At the r2SCAN with HSE06 band edges level, a S-on-O substitution in OI-HfO2 (8c site (0.13, 0.71, 0.37)) (remark: further charges may be stable) shows an E_ZPL (electron capture, initial charge +2) of 3.84 eV, a Franck-Condon shift d_FC for capture of an electron by a center of charge +2 of 2.86 eV, an avg. phonon energy (e⁻ capture at q = +2) of 46 meV, a Huang–Rhys factor S (lower bound, electron capture, q = +2) of 62.7 and a configuration-coordinate crossing-point barrier for electron capture by the +2 charge state of 0.08 eV.
At the DFT (r2SCAN) level, a substitutionally disordered alloy of Ba2YRu0.75Ir0.25O6 in #225 shows a ⟨d_NN(Ru–O)⟩ of 1.96 Å and a ⟨d_NN(Ir–O)⟩ of 1.96 Å.
According to DFT (r2SCAN), an isolated Sb solute atom in ordered TiGe0.5Si1.5 in #20 (remark: it replaces Ge; with a chemical potential of 0.0 eV for the replaced atom) has a heat of solution with respect to the pure elemental solute of 0.72 eV.
At the r2SCAN+rVV10 level, CrSb2S6 in #12 shows a DOS at E_F with SOC of 0.26 per eV per atom.